compound & system & method & remark & bond length Mo-H [Å] & shortest bond length Mo-Mo [Å] & longest bond length Mo-Mo [Å] \\
\hline
clean Mo(110) & surface Mo atom (bonded to H and 10 Mo; level with the adsorbate-free surface's top heavy atom; one of 3 alike) beside reacted SiH4 (split into SiH (on Mo) and 3 × H (on Mo)), coverage 0.89 per nm² & r2SCAN+rVV10 & other products may be lower & 1.95 & 2.65 & 3.17 \\